Q: What does DFT-r2SCAN give for Sr2La8TiSi5O26(1 0 0) surface [P1, no. 1] (remark: may be polar)?
A: The surface formation energy is 1.7 J/m2.

Task: estimate the DFT-r2SCAN result for a native C interstitial (C_i) in Ti3MoC3 [Cmcm, no. 63].
Answer: single-atom carbon binding energy in the host 1.08 eV, ΔV_rel(C_i) 3.5 Å³ and change in total cell magnetisation on addition of one carbon atom 0.00 μ_B

Q: What does DFT-HSE06 give for CoIn12V3O28 [Imm2, no. 44]?
A: The computed VBM–CBM gap is 1.5 eV.

Task: estimate the RPBE result for magnesium germanium phosphide [I-42d, no. 122] (remark: −0.44 eV on another face).
Answer: E_ads(H) from RPBE -0.12 eV

Task: estimate the DFT-r2SCAN result for Ti7AgAl24(1 1 1) surface [P4/mmm, no. 123].
Answer: surface formation energy 1.5 J/m2

Q: What does DFT-r2SCAN give for HoSc2Fe9(01-18) surface [R-3m, no. 166]?
A: The surface formation energy is 2.0 J/m2.

Q: What does DFT-r2SCAN give for Al2Si2O7(1 1 1) surface [C2/m, no. 12] (remark: perhaps lowered by a distortion)?
A: The surface formation energy is 0.7 J/m2.

Q: What does DFT-r2SCAN give for La3YO6(1 1 1) surface [Ia-3, no. 206]?
A: The surface formation energy is 0.8 J/m2.

Q: What does DFT-r2SCAN give for TaPd15Se32 [P1, no. 1]?
A: The heat of formation is -0.3 eV/atom.

Q: What does r²SCAN+rVV10 give for AlB2-type magnesium diboride?
A: The ρ is 2.67 g cm⁻³, the cohesive energy per atom is 4.99 eV/atom and the density of states at the Fermi level is 0.217 per eV per atom.
Experiment gives MgB2 (P6/mmm) a density of 2.57 g/cm³ (hexagonal, 298 K) and a cohesive energy of 323.3 kcal/mol (derived from formation enthalpy at 298 K).

Task: estimate the DFT-r2SCAN result for a neutral missing O atom (V_O) in Sr3Rh2O7 [Ccce, no. 68] (in the oxygen-rich limit).
Answer: formation energy E_f 2.5 eV

Q: What does r²SCAN+rVV10 give for Cs2PtSb2 [Cmcm, no. 63]?
A: The V/N is 38 Å³/atom.

Task: estimate the r²SCAN+rVV10 result for Lu2CTe [P63/mmc, no. 194].
Answer: B0 101 GPa

Task: estimate the DFT-r2SCAN result for the Be interstitial (Be_i) in YRh4Ge6 [I-42m, no. 121].
Answer: single-atom beryllium binding energy in the host -0.85 eV, ΔV_rel(Be_i) 3.5 Å³ and change in total cell magnetisation on addition of one beryllium atom 0.00 μ_B

Task: estimate the DFT-r2SCAN result for Tm3Pd2Hg3 [P-62m].
Answer: ρ 12.62 g cm⁻³, energy above the convex hull of competing phases -26 meV/atom and density of states at the Fermi level 0.53 per eV per atom

Task: estimate the r²SCAN+U result for K3MnO3(1 1 -1) surface [P21/c, no. 14].
Answer: surface formation energy 0.4 J/m2

Task: estimate the DFT-HSE06 result for CsErCdTe3 [Cmcm] (remark: 4f levels left out).
Answer: computed Eg (direct) 2.27 eV and computed energy gap including spin-orbit interaction 1.94 eV

Q: What does r²SCAN with spin-orbit coupling give for Pb2BrClF2 [P4mm, no. 99]?
A: The CBM spin splitting (r2SCAN) is 0.000 meV, the r2SCAN k-linear spin-splitting coefficient at the CBM is 0.02 eV Å, the proportion of Rashba-type spin texture at the CB edge calculated with r²SCAN is 0.00 % and the valley splitting at the valence band maximum (r2SCAN) is 0.000 meV.

Task: estimate the DFT-r2SCAN result for TiNbB4 [P6/mmm, no. 191].
Answer: heat of formation -1.0 eV/atom

Q: What does r²SCAN, from the Fermi surface give for TmFeAl [Amm2, no. 38]?
A: The mean free-carrier plasma frequency ωpl is 2.29 eV.

Task: estimate the DFT-r2SCAN result for BaSi6ON8(1 1 0) surface [Imm2, no. 44].
Answer: surface formation energy 1.8 J/m2

Q: What does the study of doping limits (r²SCAN+rVV10, against HSE06's band edges) give for HfZrSeS5 [Pm]?
A: The p-type pinning level E_pin − E_VBM is -0.38 eV.

Q: What does DFT-HSE06 give for K4(CO3)2·3H2O [C2/c, no. 15]?
A: The computed VBM–CBM gap is 6.1 eV.

Task: estimate the DFT-r2SCAN result for wurtzite InN [P63mc].
Answer: B0 140 GPa
As measured, InN (P63mc) has a bulk modulus of 125.5 GPa (wurtzite, fitted with unusually high pressure derivative 12.7, angle-dispersive X-ray diffraction).

Q: What does r²SCAN+rVV10 give for CaGa(HPO4)(PO4)·2H2O(1 0 -2) surface [P21, no. 4] (remark: perhaps lowered by a distortion)?
A: The surface formation energy is 0.6 J/m2.

Task: estimate the DFT-r2SCAN result for Sc3BC3(1 1 0) surface [P4/mmm, no. 123].
Answer: surface formation energy 1.3 J/m2

Task: estimate the r²SCAN, against HSE06's band edges result for Ag substituting for Sr (Ag_Sr) in Ruddlesden-Popper strontium orthotitanate [I4/mmm, no. 139].
Answer: donor CTL below the CB minimum 2.33 eV, acceptor CTL w.r.t. VBM 1.19 eV and trap depth of the deepest defect level, relative to the nearest band edge 1.19 eV

Q: What does DFT-r2SCAN give for Hf2ZrSnN [Cmcm]?
A: The ρ is 10.86 g cm⁻³, the energy above the convex hull of competing phases is 50 meV/atom, the cohesive energy per atom is 6.37 eV/atom and the density of states at the Fermi level is 0.46 per eV per atom.

Task: estimate the DFT-r2SCAN result for Be31CoO32 [Fmm2, no. 42].
Answer: B0 209 GPa

Q: What does r²SCAN+rVV10 give for BaMg(SeO3)2 [P21/c, no. 14]?
A: The net spin moment is 0.0 μB per atom.

Q: What does r²SCAN+rVV10 give for KCuTe2 [P21/c, no. 14]?
A: The V/N is 32 Å³/atom.

Task: estimate the DFT-HSE06 result for AgCd2AlO4 [I-42m, no. 121].
Answer: computed VBM–CBM gap 1.4 eV